B2 BeNi(110) surface, slab thickness = 3.7 Å | PBEsol | E_surf: 2.66 J m⁻²
ordered Mg0.5Zn0.5Se(11-20) surface [P3m1], slab thickness = 8.3 Å | PET-OMat-S (machine-learned potential) | E_surf: 0.31 J m⁻²
α-quartz SiO2(0001) surface [P3_121], slab thickness = 11.0 Å | PBE | E_surf: 2.22 J m⁻²; vs experiment: SiO2 (quartz, P3121): mean surface energy = 0.78 J/m² (powder)
tetragonal CsO2(001) surface, slab thickness = 7.1 Å | PBEsol | E_surf: 0.11 J m⁻²
SrRu2As2 [I4/mmm], (100) surface, 4.2 Å film | PBE (remark: doubtful: it includes the strain energy of another functional's geometry) | E_surf: 1.30 J m⁻²
Al2O3(11-20) surface [R3m], slab thickness = 10.6 Å | r²SCAN (remark: doubtful: it includes the strain energy of another functional's geometry) | E_surf: 1.73 J m⁻²; vs experiment: Al2O3 (phase not stated): mean surface energy = 0.905 J/m² (polycrystal)
TaNbCN(11-20) surface [R3m], slab thickness = 6.3 Å | PBEsol | E_surf: 3.05 J m⁻²
LiCu3(100) surface [I4/mmm], slab thickness = 3.6 Å | PBEsol+D3(BJ) (remark: doubtful: it includes the strain energy of another functional's geometry) | E_surf: 1.81 J m⁻²
ordered PbSe0.5Te0.5(11-20) surface [R-3m], slab thickness = 6.6 Å | LDA | E_surf: 0.61 J m⁻²
LiCuBr2 [Pmn21], (100) surface, 8.0 Å film | LDA (remark: doubtful: it includes the strain energy of another functional's geometry) | E_surf: 0.31 J m⁻²
CrCo(110) surface [P4/mmm], slab thickness = 8.6 Å | PBEsol (remark: doubtful) | E_surf: 3.65 J m⁻²
LN-type ZnTiO3(11-20) surface, slab thickness = 7.7 Å | PBE | E_surf: 0.95 J m⁻²
TaMoN2(11-20) surface [P3m1], slab thickness = 9.2 Å | r²SCAN (remark: doubtful: it includes the strain energy of another functional's geometry) | E_surf: 1.02 J m⁻²
ordered Si2.5Ge1.5C(010) surface [Cm], slab thickness = 7.1 Å | PBEsol | E_surf: 0.94 J m⁻²
MgCdZn2O4(010) surface [Amm2], slab thickness = 11.8 Å | r²SCAN | E_surf: 2.58 J m⁻²
bcc Ta(001) surface, slab thickness = 5.0 Å | SevenNet-0 (machine-learned potential) | E_surf: 2.53 J m⁻²; vs experiment: Ta (bcc, Im-3m): mean surface energy = 2.8 J/m²
α-Ta2C(10-10) surface [P-3m1], slab thickness = 8.0 Å | PBEsol | E_surf: 3.92 J m⁻²
Sn2SSe [R-3m], (11-20) surface, 6.2 Å film | MS2 (remark: doubtful: it includes the strain energy of another functional's geometry) | E_surf: 0.52 J m⁻²
zinc-blende CdS(110) surface [F-43m], slab thickness = 6.3 Å | LDA (remark: doubtful: it includes the strain energy of another functional's geometry) | E_surf: 0.54 J m⁻²
ordered PtSe0.5Te1.5(010) surface [Cm], slab thickness = 6.0 Å | PBEsol | E_surf: 0.83 J m⁻²
Zr2PtNi [Amm2], (010) surface, 5.1 Å film | vdW-DF-cx (remark: doubtful: it includes the strain energy of another functional's geometry) | E_surf: 2.31 J m⁻²
Cd5S2SeTe2 [R3m], (11-20) surface, 4.3 Å film | SevenNet-l3i5 (machine-learned potential) | E_surf: 0.17 J m⁻²
ordered NiGe0.5Si0.5(010) surface [Pmc2_1], slab thickness = 5.7 Å | PET-OMat-S (machine-learned potential) | E_surf: 1.78 J m⁻²
Ga2AlSb3(100) surface [Imm2], slab thickness = 4.4 Å | PBE | E_surf: 0.39 J m⁻²
ordered Ge0.5Si0.5O2(010) surface [P2_1/c], slab thickness = 8.6 Å | PET-OMAD-S (machine-learned potential) | E_surf: 1.13 J m⁻²
TiSe(001) surface [Pnma], slab thickness = 6.3 Å | r²SCAN | E_surf: 0.85 J m⁻²
β-GaAlO3(001) surface [C2/m], slab thickness = 16.8 Å | PBE+D4 (remark: doubtful: it includes the strain energy of another functional's geometry) | E_surf: 2.37 J m⁻²
Mg5ZnO6 [C2/m], (100) surface, 19.0 Å film | MACE-MPA-0 (machine-learned potential) | E_surf: 0.70 J m⁻²
bcc Mo(001) surface, slab thickness = 7.8 Å | PBEsol | E_surf: 3.69 J m⁻²; vs experiment: Mo (bcc, Im-3m): mean surface energy = 2.2 J/m²
Ga2AlAs2Sb(010) surface [Cm], slab thickness = 4.2 Å | PBEsol+D3 (remark: doubtful: it includes the strain energy of another functional's geometry) | E_surf: 0.70 J m⁻²
CsCl-type CsI(110) surface [Pm-3m], slab thickness = 9.6 Å | PBEsol | E_surf: 0.13 J m⁻²
NiSi(001) surface [Pmmn], slab thickness = 18.7 Å | PBEsol | E_surf: 2.10 J m⁻²